Calculated properties

compound	symmetry	functional	remark	K_0 [GPa]
Ca2CuFeO3Se	P4/nmm	DFT (r2SCAN)	-	97
Ba3Pt4Sn4	I-43m, #217	HISS	-	76
Cu2Fe4Ni3Pt3	I4/mmm, #139	EAM (force field)	-	175
InLa3MnS7	P63, #173	MACE-MPA-0 (machine-learned potential)	not the ground state	47